First-principles data

Crystal  Case  Functional  Remark  Result
hydroxylated monoclinic HfO2(-111) with 2.3 terminal and 2.3 bridging OH/nm²  reaction O-Ta(NtBu)(NEt2)2* + H2O → O-Ta(NtBu)(NEt2)(OH)* + HNEt2 (co-reactant's ligand exchange; following O-H* + Ta(NtBu)(NEt2)3 → O-Ta(NtBu)(NEt2)2* + HNEt2; the grafted Ta is bonded to two O of the surface), 1.31 nm² cell  transition-state theory on r2SCAN+rVV10  this method missed its lab check on barriers; a higher saddle may lie on the way; the barrier may be largely the molecule's release from another site  common logarithm of the barrier-crossing frequency per free site, in s⁻¹, from the gas at 1 Torr and 300 °C 3.4; common logarithm of the barrier-crossing frequency per free site, in s⁻¹, from the gas at 1 Torr and 400 °C 3.2; lg(k/s⁻¹), adsorbed state → TS, at 100 °C -0.5; lg(k/s⁻¹), adsorbed state → TS, at 200 °C 2.3; lg(k/s⁻¹), adsorbed state → TS, at 300 °C 4.1; lg(k/s⁻¹), adsorbed state → TS, at 400 °C 5.4
O at the Σ5 (001) twist boundary in face-centred cubic Al  one solute atom per 0.80 nm²  GGA-PBEsol  the same calculation in r2SCAN missed its lab check  solute binding energy at the most stable site relative to an interstitial site in bulk Al, negative if bound -0.15 eV
amorphous mixed oxide of indium, gallium and zinc in the atomic proportions 1:3:2  O atom (bonded to 1 Ga and 2 Zn; 3.56 Å from the defect) at interstitial H (charge -1; as a hydroxyl; nearest metals Zn at 2.4 Å, Zn at 2.4 Å, Zn at 2.4 Å, Ga at 2.6 Å and In at 2.7 Å)  r²SCAN  such values missed their lab check; a learned potential made the glass; metals trap two of the electrons, and in HSE06 such forms are almost never as stable as charge +1; includes a lasting rearrangement of the glass  ¹⁷O C_Q 4.83 MHz; electric-field-gradient (EFG) asymmetry η 0.84
LaF3(0001) surface  ligand transfer F* + ZrCl4 → Cl* + ZrFCl3, which hands Cl to a top La atom (originally bonded to 9 F), 1.33 nm² cell  r2SCAN+rVV10  -  r(Cl-La) at the TS, bond formed 2.80 Å; r(Zr-F) at the TS, bond formed 2.36 Å; zirconium-chlorine distance in the transition-state geometry, for the bond that breaks 2.85 Å; F-La distance at the transition state, a bond that the reaction breaks, shorter of two 2.44 Å; F-La distance at the transition state, a bond that the reaction breaks, longer of two 2.48 Å; ω_imag at the TS, lower bound on its absolute value 50 cm^-1